Simulation summary

Compound & Space group & System & Functional & Result \\
\hline
cubic ScVFe₂ & Fm3̄m, #225 & (110) surface & DFT-r2SCAN & vacuum work function 3.93 eV \\
monoclinic MgAl₂Te₄ & Pc, #7 & - & DFT-HSE06 & calculated lowest direct bandgap 2.94 eV; calculated energy gap including spin-orbit interaction 2.50 eV \\